We ran r2SCAN on an In atom (bonded to 5 O at 2.07 to 2.26 Å) (the lower in coupling of 2 such) in amorphous In-Ga oxide (In:Ga = 3:1) (defect-free, quenched sample 8) (remark: such values missed their lab check, which had only other elements; a learned potential made the glass) and found that its C_Q(¹¹⁵In) is -200 MHz and its quadrupole asymmetry parameter η is 0.80.
When an In atom (bonded to 5 O; 3.14 Å from the defect) at interstitial H (charge -1; as a hydroxyl; nearest metals Zn at 2.4 Å, Zn at 2.5 Å, In at 2.9 Å, Zn at 3.0 Å and In at 3.1 Å) in amorphous In-Zn oxide (In:Zn = 1:2) is calculated with HSE06 on r2SCAN geometries (remark: such values missed their lab check, which had only other elements; a learned potential made the glass; it may ionize in a larger cell; metals trap two of the electrons, and in HSE06 such forms are almost never as stable as charge +1; includes a lasting rearrangement of the glass), the C_Q(¹¹⁵In) is 257 MHz.